tetragonal NbWCo₂ (space group P4/nmm); r2SCAN; largest site-resolved magnetic moment: 1.84 Bohr magnetons; μ_0M_s: 0.05 T; absolute spin polarisation at the Fermi level: 22 %; ferromagnetic stabilization energy relative to the lowest competing magnetic order: -26 meV per magnetic atom
tetragonal Pr₂Co₂In (space group I4₁/amd); r2SCAN; ρ: 7.36 g/cm3; energy above the convex hull of competing phases: 72 meV/atom; electronic density of states at the Fermi level N(E_F): 0.73 per eV per atom
trigonal SrBiRuO₆ (space group P312); HSE06; calculated band gap: 2.12 eV
rutile iron dioxide; r2SCAN+U; net magnetization: 0.00 Bohr magnetons per atom
monoclinic Bi₂MnHfS₆ (space group C2/m); r2SCAN; calculated band gap: 1.21 eV
tetragonal AgCu₂AsS₄ (space group I4̄), (110) slab; r2SCAN+rVV10 (remark: may be polar); surface energy γ: 0.48 J m⁻²
TiMnCo4Ge2 (space group Amm2), no spin; r2SCAN; cell volume per atom: 11.5 Å3/atom
Co2TeO6 (space group P-31m); HSE06; calculated band gap: 4.03 eV